Calculated properties

LDA gives Au3VTe4 in P-43m a bulk modulus B of 32 GPa.
r2SCAN gives Ti$_4$Ni$_4$In$_2$BiSb in #82 (-1.5% (001) biaxial strain, out-of-plane dimension fixed) (remark: without LO-TO splitting) a highest Γ-point phonon frequency of 279 1/cm.